{"formula": "CsLiHfSe₂S", "sg": "Cmcm, No. 63", "xc": "r2SCAN", "formation enthalpy [eV atom⁻¹]": -1.63}
{"formula": "Ni₂Au₇Ga₃", "sg": "Pmmm, No. 47", "xc": "r2SCAN", "shear elastic modulus [GPa]": 29, "Young's modulus [GPa]": 82}
{"formula": "Fe2CrO4", "sg": "Imma", "xc": "r2SCAN", "net magnetic moment μ [μ_B/atom]": 0.41, "experiment": "Fe2CrO4 (spinel, Fd-3m): saturation moment per atom 0.343 μB"}
{"formula": "shandite-type Co₃InSnS₂", "xc": "PBE", "formation enthalpy [eV atom⁻¹]": -0.36}